Simulation summary

PET-OMat-S+D3(BJ) (machine-learned potential) gives In8Te4Se3S [P3m1] a cell volume per atom of 31.8 Å³ per atom.
PBEsol predicts that Au3CdPb [P3m1] (uniaxially strained by -0.5% along [11-20]) has a mean density of states in a window of roughly ±0.2 eV centred on E_F of 0.293 states/eV per atom, an E_strained − E_unstrained of 0.016 meV per atom and a uniaxial stress (tension positive) of -0.045 GPa.
LDA gives β-GeBr4 (+4.5% equibiaxial strain in (001), other strain components zero) an E_strained − E_unstrained of 7.738 meV per atom and an average in-plane stress (tensile positive) of 0.734 GPa.
PET-MAD-S 1.6 (machine-learned potential) predicts that anatase TiO2 [I41/amd] (+3% biaxial strain parallel to (001)) has a min. optical phonon freq. at Γ (imag. as negative) of -35.84 cm^-1.
PBEsol gives Al3GaSe4 [I422] (external pressure of 3 GPa) a cell volume per atom of 20.6 Å³ per atom.
rSCAN gives NbWAl6 [Cmmm] a mean density of states in a window of roughly ±0.2 eV centred on E_F of 0.353 states/eV per atom.
PBE predicts that InAlSbAs [Pmm2] has a cell volume per atom of 29.7 Å³ per atom.
PBEsol gives Ge2SiN4 [Imma] a largest Ge–ligand distance in the first coordination shell of 1.991 Å.